gaseous NbCl5(NHMe2)⁻, doublet, anion of: pentachloro(dimethylamine)niobium by ωB97X-D3(BJ) => shortest center-to-ligand Nb-Cl distance 2.341 Å, maximum centre-to-ligand Nb–Cl distance 2.427 Å, internuclear separation R(Nb–N) 2.371 Å, smallest Cl–Nb–Cl bond angle 88 deg, widest Cl–Nb–Cl angle 174 deg, smallest ∠(Cl–Nb–N) 78 deg